Simulation summary

HfNbSi₂C₄ (P3m1, #156) (-2.25% biaxial strain in the (0001) plane) was studied in r²SCAN, where its a-axis lattice constant equals 3.198 Å, its c lattice constant equals 11.09 Å, its density ρ equals 6.349 g/cm³, its average nearest-neighbor distance equals 1.962 Å, its shortest C nearest-neighbour distance equals 1.881 Å and its maximum first-shell C–neighbour separation r_max equals 2.074 Å.
Within HSE, Ca₄TeSeF₄ (Cmmm, #65) (+1% biaxial strain in the (001) plane) is found to have an a-axis lattice constant of 5.547 Å, a unit-cell edge length b of 12.54 Å, a c lattice constant of 5.449 Å, a density ρ of 3.881 g/cm³, an average nearest-neighbor distance of 2.529 Å and a shortest F nearest-neighbour distance of 2.340 Å.